Simulation summary

MoN(10-10) surface (P63/mmc, #194), 12.4 Å thick; DFT-r2SCAN; work function Φ: 4.8 eV; vs measured: MoN (phase not stated): work function 5.33 eV (capacitor top electrode material)
Hf3NbC4 (R-3m), (11-20) surface, 4.9 Å film; DFT-r2SCAN; work function Φ: 3.7 eV